At the r2SCAN on HSE06 geometries level, an oxygen divacancy (V_O–V_O) in zircon (ZrSiO4) (charge -1, spin 1/2, about C2 symmetry, nucleus: Zr with 6 O at 2.23 to 2.32 Å, with the most spin) (remark: this charge is never the stable one) shows a net spin within the atom's Voronoi cell of 0.692 electrons.
At the PBEsol on HSE06 geometries level, the complex formed by a niobium atom occupying a zirconium lattice site and an yttrium atom occupying a zirconium lattice site (Nb_Zr–Y_Zr) in monoclinic ZrO2 (P21/c) (charge -1, spin 1/2, about C1 symmetry) shows a net unpaired spin on all niobium atoms combined of 0.64 electrons, a net unpaired spin on all oxygen atoms combined of 0.23 electrons, a net unpaired spin on all yttrium atoms combined of 0.00 electrons and a net unpaired spin on all zirconium atoms combined of 0.13 electrons.
According to HSE06-D3(BJ)//r2SCAN+rVV10, the reaction Sn-O-H* + LaCp3 → Sn-O-La(C5H5)2* + CpH (next cycle's ligand exchange; following O-H* + SnCl4 → O-SnCl3* + HCl and then O-SnCl3* + H2O → O-SnCl2(OH)* + HCl and then O-SnCl2(OH)* + H2O → O-SnCl(OH)2* + HCl and then O-SnCl(OH)2* + H2O → O-Sn(OH)3* + HCl; the grafted Sn is bonded to one O and one OH of the surface) on α-cristobalite SiO2(101) with a single-silanol density of 4.9 nm⁻² (1.63 nm² cell) (remark: r2SCAN+rVV10 missed its lab check on barriers; the starting surface has a lower form) has an E(TS) − E(adsorbed reactants) of 0.89 eV, an energy of the activated complex with the isolated reactants taken as zero of -0.69 eV and a reverse activation barrier Ea,r with respect to the adsorbed products of 0.55 eV.
At the LAK on r2SCAN geometries level, an O atom (bonded to 4 Zn; 3.37 Å from the defect) at an O vacancy (charge 0; the missing O was bonded to 4 Zn; nearest metals Zn at 1.7 Å, Zn at 1.7 Å, Zn at 1.8 Å, Zn at 2.4 Å and Zn at 3.2 Å) in In-Zn-O in the amorphous phase (In:Zn at. ratio 1:5) (remark: such values missed their lab check; a learned potential made the glass) shows a ¹⁷O quadrupole coupling C_Q (eQV_zz/h) of -2.29 MHz.
At the HSE06 level, the complex formed by a carbon atom occupying an oxygen lattice site and a magnesium atom occupying an aluminum lattice site (C_O–Mg_Al) in α-Al2O3 (R-3c) (charge 0, spin 1/2, about C1 symmetry, nucleus: Al with 5 O at 1.85 to 1.98 Å and 1 C at 2.05 Å, 2.05 Å from the atom with the most spin) shows a quadrupole coupling constant CQ(²⁷Al) of -5.03 MHz, an EFG asymmetry parameter η of 0.55, a net spin within the atom's Voronoi cell of 0.033 electrons, a site-projected net spin of s character (PAW sphere) of 0.006 electrons, a l = 1 component of the spin population in the atom's PAW sphere of 0.012 electrons and a d contribution to the site's PAW-sphere spin magnetisation of 0.007 electrons.
At the TASK on r2SCAN geometries level, Si-site P-doped Si3Ge (P-4m2, P/(P+Si) = 0.521%, N_P = 1.9×10²⁰ cm⁻³) (ordered alloy, periodic array of neutral dopants, site beside 4 Si, at the undoped r2SCAN lattice, site symmetry -42m, no spin-orbit coupling) (remark: not checked against measurements; another form is close in energy, and other methods may prefer it) shows a free electrons per dopant of 1.
According to r2SCAN, the complex formed by a phosphorus atom occupying a nitrogen lattice site and a nitrogen vacancy (P_N–V_N) in GaN (net spin 1 μB at charge +2 and 0 μB at charge +1) (remark: one charge is never the lowest (negative U); one charge would lose its carrier to a band; from an extrapolated curve; such values missed their lab check) has a ΔE_rel at q = +2, initial geometry q = +1 of 0.55 eV and a Huang–Rhys factor in charge state +2, starting from the geometry of charge state +1 of 22.
According to HISS, a near-interface V_Si in the HfO2/SiO2/Si(110) gate stack (2.7 Å into the Si from interface 4, the lower (110) face of Si against SiO2, at a site bonded to 4 Si) (remark: one site in one model; a nearby site is lower; a lower state of another sort isn't counted; not converged with the cell's size; the same calculation in HSE06 missed its lab check) has an effective electron correlation energy, U_eff, of the defect in charge state +1 of 0.57 eV and an effective electron correlation energy, U_eff, of the defect in charge state 0 of 0.30 eV.
At the LAK on r2SCAN geometries level, an In atom (neighbours O at 2.08, 2.10, 2.15, 2.20, 2.36 and 2.54 Å; nearest metal Ga at 3.06 Å; 4.1 Å from the defect) at an O vacancy holding one H (charge 0; as H on metal; the missing O was bonded to 1 In, 1 Ga and 1 Zn; nearest metals Zn at 1.7 Å, Ga at 2.0 Å, In at 2.6 Å, Ga at 3.1 Å and Ga at 3.3 Å) in amorphous oxide with a metal composition of In:Ga:Zn = 1:2:1 (remark: not checked against measurements; a learned potential made the glass; it may ionize in a larger cell; the isotropic part lacks core polarization; this form is never the stable one in HSE06) shows an isotropic hyperfine parameter a for In-115 of 64.8 MHz, a ¹¹⁵In A-tensor principal value (smallest by absolute value) of 64.3 MHz, a ¹¹⁵In hyperfine coupling tensor principal component (intermediate in magnitude) of 64.4 MHz and a largest-magnitude principal value of the ¹¹⁵In hyperfine tensor of 65.8 MHz.
At the DD-PBE0 level, F on O's site in amorphous In-Ga-Zn oxide (In:Ga:Zn = 2:1:2) (at an O site originally bonded to Ga at 1.90 Å, In at 2.04 Å, In at 2.11 Å) (remark: a learned potential made the glass; not checked against measurements; one site in one model) shows a Fermi level, counted upwards from the conduction band minimum, at which the ion takes two electrons and parts into a neutral O vacancy and a distant ion (charge +1) of 0.16 eV.
According to r2SCAN+rVV10, a Cl atom (bonded to Mo) of intact adsorbed MoCl5 on Al(111) (clean surface) (coverage 0.91 per nm²) (remark: may be in another magnetic state) has a r(Cl-Mo) of 2.33 Å and a z coordinate relative to the highest non-hydrogen atom of the slab without adsorbate of 4.9 Å.
At the rev-vdW-DF2 with spin-orbit coupling level, monolayer H-WTe2 on a monolayer of polar Ga2S3 isostructural with α-In2Se3 (1×1 on 1×1 cells, the polar layer strained to fit, the polar layer's dipole away from H-WTe2, which lies on its sixfold side) (remark: not checked against measurements; rough, as the gap is nearly or fully closed) shows a VBM at K relative to the vacuum level above of -4.673 eV, a layer 1 contribution to the VBM (layers counted from the bottom) of 4 %, a layer 2 contribution to the VBM (layers counted from the bottom) of 96 %, a M-valley conduction band edge Ec relative to the vacuum level on the upper side of -4.672 eV, a contribution of layer 1 from the bottom to the conduction band minimum of 93 % and a contribution of layer 2 from the bottom to the conduction band minimum of 7 %.